* Σ17(410) CSL boundary of Cu: r2SCAN grain boundary energy 0.98 J m-2, excess volume 0.291 Å, area-specific resistance (ASR) 0.1257 fΩ m²
* Sb substituting for Ge in plane 1 (site 3, 2 Ge and 2 Si neighbors) at the a-Ti<sub>0.50</sub>(Si,Ge)0.50/Si<sub>0.5</sub>Ge<sub>0.5</sub> interface, sample 7: r²SCAN (VASP, relaxed) energy of segregation from the bulk -1.27 eV, ΔSBH for electrons -0.266 eV, volume expansion caused by the dopant 13.1 Å3
* Se diffusion hop along the Si⁴⁺–N–Si⁴⁺ bridge, with N substituting for O, in model B of amorphous SiO<sub>2</sub> (across 1, Si–O–Si bond angle 114°): r²SCAN (VASP, on a learned potential's structure) E<sub>final</sub> − E<sub>initial</sub> for the jump -0.167 eV, migration energy barrier 0.59 eV
* elementary B diffusion step along Si⁰→Si²⁺→O at the rough interface of SiO<sub>2</sub> with (001)-oriented silicon (entry 55, 2.44 Å Si–Si bond, 160° Si–O–Si angle): PET-MAD (a learned potential) E<sub>final</sub> − E<sub>initial</sub> for the jump 0.0475 eV, migration energy barrier 0.707 eV
* Σ11(113) grain boundary in Ir with substitutional B at the loose site: PET-MAD (a learned potential) mean segregation energy ΔE<sub>seg</sub> per point defect -0.943 eV, grain boundary energy -0.774 J m-2, excess volume 0.476 Å
* oxygen adsorbed on a single atomic layer of lead on thallium (0001): PET-MAD (a learned potential) adsorption energy ΔE_O at θ = 1/4 ML -2.38 eV, adsorption energy E<sub>ads</sub> of the O added between 1/4 and 1/2 ML -2.59 eV, differential adsorption energy of oxygen on going from 1/2 to 1 monolayer -3.02 eV, O–surface stretching frequency at 1/4 ML 280 1/cm
* In for Si in plane 2 (site 2, with 4 Si as neighbours) at a contact of amorphous Ti0.33Si0.67 on Si, sample 4: r²SCAN (VASP, relaxed, spin orbit: False) energy of segregation from the bulk -0.688 eV, ΔSBH for electrons 0.285 eV, volume expansion caused by the dopant 5.19 Å3
* C in a void on the film side of the a-Ti<sub>0.50</sub>(Si,Ge)0.50/Si<sub>0.5</sub>Ge<sub>0.5</sub> interface (sample 10, site 3, coordinated by 2 Ti, 1 Ge and 3 Si): r²SCAN (VASP, relaxed) energy of segregation from the bulk -0.867 eV, ΔSBH for electrons 0.0497 eV, volume expansion caused by the dopant 1.44 Å3